DFT results

Task: estimate the PBEsol result for Cr3Si-type Mo₃Os.
Answer: electron-phonon-coupling-weighted log-average phonon energy 14.3 meV, λ_L (clean limit) 57 nm, ξ_clean 13 nm, superconducting gap anisotropy on the Fermi surface 28 % and λ × mean-squared phonon energy 392 meV²

Q: What does r2SCAN give for cubic Cs₃CoF₆ in Fm-3m, no. 225?
A: The atomic volume is 19.9 Å³/atom.

Q: What does HSE06 give for orthorhombic OsBi₂ in Pnnm, no. 58?
A: The net spin moment is 0.00 Bohr magnetons per atom.

Q: What does r2SCAN give for Ni3Sn-type La3Al in P63/mmc?
A: The net spin moment is 0.00 Bohr magnetons per atom.

Task: estimate the r2SCAN+rVV10 result for NaTaN2 in R-3m.
Answer: mass per unit volume 8.18 g/cm^3, energy relative to competing phases -174 meV/atom and atomization energy per atom 5.93 eV per atom

Q: What does HSE06 give for double perovskite Ba2YBiO6 in Fm-3m?
A: The theoretical min. direct gap is 3.86 eV.

Q: What does PBEsol give for Cr3Si-type Mo₃Pt?
A: The electron-phonon-coupling-weighted log-average phonon energy is 11.2 meV, the λ_L (clean limit) is 56 nm, the ξ_clean is 31 nm, the superconducting gap anisotropy on the Fermi surface is 80 % and the λ × mean-squared phonon energy is 227 meV².

Q: What does HSE06 give for orthorhombic Na₂SiO₃ (disodium metasilicate) in Cmc2₁, no. 36 (remark: without LO-TO splitting)?
A: The highest-frequency Γ mode without LO–TO splitting is 1027 cm-1.